First-principles data

Formula & Symmetry & Method & Result \\
\hline
GeLa2Te4 & C2/m & HSE06 & computed least direct gap 1.59 eV \\
CrMgO12P3Ti & R3c & r²SCAN+U & volume 12 Å³/atom \\